Simulation summary

Q: What does r2SCAN molecular dynamics give for the recoil ejection of SiF3 from the surface of Si(111) surface capped with one H per outermost atom and then modified by adding HF at an areal density of 2.6 nm⁻² (recoil: 5.535 eV to whole SiF<sub>3</sub>, direction: outward normal, surface attachment: 1 Si-Si bond, depth of group's Si below highest atom: 0.65 Å, cell: 1.15 nm², temperature: 0 K, one trajectory)?
A: The height gain of the SiF<sub>3</sub> after 14.8 fs is 0.51 Å, the height gain of the SiF<sub>3</sub> after 31.3 fs is 1.02 Å, the height gain of the SiF<sub>3</sub> after 50.8 fs is 1.53 Å, the height gain of the SiF<sub>3</sub> after 73.3 fs is 2.02 Å and the height gain of the SiF<sub>3</sub> after 103.3 fs is 2.52 Å.